Simulation summary

ordered Cd0.8Zn0.2Se [I-4], (001) biaxial strain, ε_∥ = -3.6%, ε_⊥ = 0 by r2SCAN meta-GGA → mean electron effective mass 0.11 electron masses
MoK2OCl5 [I4mm], uniaxial strain ε = -2% along [100] by DFT (PBEsol) (remark: doubtful) → mean electron effective mass 1.52 electron masses
KAgCdS2 [P2/c] by r2SCAN meta-GGA → mean electron effective mass 0.48 electron masses
ordered CuGa2S3I0.5Br0.5 [P1], under an applied pressure of 1.5 GPa by DFT (PBEsol) → mean electron effective mass 0.21 electron masses
CF5NS2 [P-1], (100) in-plane biaxial strain of +1% by DFT-LDA (remark: doubtful) → mean electron effective mass 5.03 electron masses
R-Nb2O5 [C2/m], uniaxial strain ε = -1.2% along [001] by GLLB-SC → mean electron effective mass 0.71 electron masses [measured: Nb2O5 (α): electron mass = 4 m_e (oxygen-deficient, n-type, Seebeck effect)]
TlNa2PO4 [I-42m] by DFT (PBEsol) → mean electron effective mass 0.65 electron masses
36H-SiC [P3m1], uniaxial strain ∥ [0001]: +4.5%, transverse dimensions constant by HSE06 hybrid DFT → mean electron effective mass 0.56 electron masses [measured: unstrained SiC (phase not stated): electron mass = 0.6 m_e (mean value)]
KAg2PCl6 [R3], +2% biaxial strain in the (0001) plane by WC → mean electron effective mass 1.23 electron masses
SnCs2F6 [Fm-3m] by r2SCAN meta-GGA → mean electron effective mass 0.69 electron masses
Cd3STe2 [Imm2] by DFT (PBEsol) → mean electron effective mass 0.06 electron masses
BiAlO3 [C2/m] by N12 → mean electron effective mass 0.77 electron masses
SrTiIrGa [F-43m] by DFT (PBEsol) (remark: doubtful) → mean electron effective mass 0.92 electron masses
BeTe [F-43m], uniaxial strain ∥ [110]: +2.4%, transverse dimensions constant by GAM → mean electron effective mass 0.42 electron masses
Ta2AlScO8 [I-4] by DFT (PBEsol) (remark: doubtful) → mean electron effective mass 1.39 electron masses
MgGeO3 [R3], (0001) biaxial strain, ε_∥ = -3.6%, ε_⊥ = 0 by DFT (PBEsol) → mean electron effective mass 0.35 electron masses